DFT results

* antiperovskite Co$_3$NPd, neutral v$_{Pd}$, 40-atom host supercell: PBEsol+DMFT maximum dynamically screened moment of a d shell in the paramagnetic state 1.104 μ_B, maximum short-time (τ = 0) d-shell moment 1.714 μ_B
* AuGeY (Cmc2$_1$): r2SCAN (remark: doubtful: the average over energy may be far from the value at the Fermi level itself, and can even change the other way) density of electronic states g(E) within roughly 0.4 eV on either side of the Fermi level 0.415 states/eV per atom
* Ga$_2$Mn$_3$Zn$_2$ (C2/m): LDA net spin moment 1.22 Bohr magnetons per atom
* S$_3$Se$_7$Sn$_3$Zr$_2$ (Cm), two-dimensional structure, 1 monolayer: r²SCAN+D3(BJ) ⟨d$_{NN}$⟩ 2.623 Å, thickness between the outermost atoms 3.662 Å, unit-cell edge length a 3.763 Å, cell parameter along the b axis 32.81 Å
* WMo2S5Te (P3m1), Sb substituting for Te, 1 in 7: rVV10 (remark: doubtful: the moment doesn't fit the electron count, so bands are partly filled on this k-mesh) total magnetization of the cell 0.553 μ_B, maximum spin magnetic moment on a single atom 0.061 μ_B
* GeSi$_2$Ta$_3$Ti$_3$ (P-62m): vdW-DF2 formation energy -0.35 eV per atom
* CuO$_2$Sr (Cmmm): r2SCAN atomic volume 13.2 Å³ per atom
* Cu$_3$In$_4$Ni$_5$ (P3m1): r2SCAN density of electronic states g(E) within roughly 0.4 eV on either side of the Fermi level 0.533 states/eV per atom
* As$_3$In$_4$N (P-4m2), neutral v$_{In}$ (next to 2 N), 32-atom host supercell: PBEsol (remark: doubtful: the moment doesn't fit the electron count, so bands are partly filled on this k-mesh) total magnetization of the cell 1.399 μ_B, maximum spin magnetic moment on a single atom 0.423 μ_B
* HfZr5In4 (P4/mmm), (110) surface, 4.4 Å film: r2SCAN E$_{surf}$ 1.44 J/m²
* BiLaY (I4/mmm): HSE06 computed band gap E$_g$ 0.00 eV
* (10-10)-oriented scandium monosulphide surface (P6$_3$/mmc), t$_{film}$ = 9.2 Å: HSE06 (remark: doubtful: it includes the strain energy of another functional's geometry) E$_{surf}$ 0.92 J/m²
* Ca$_3$CoMnO$_6$ (R-3c): mBJ maximum spin magnetic moment on a single atom 2.736 μ_B
* (110)-oriented Ga$_6$La$_2$Ni surface (Fm-3m), t$_{film}$ = 6.2 Å: HSE06 density of electronic states g(E) within roughly 0.2 eV on either side of the Fermi level 0.466 states/eV per atom
* Ge$_2$Sc$_3$ (R-3), Ta$_{Sc}$ (13-fold site), 1 out of 18: PBEsol substitutional energy 1.14 eV
* (010)-oriented disodium peroxide surface (Immm), t$_{film}$ = 14.5 Å: HISS computed direct gap E$_g$,dir 3.853 eV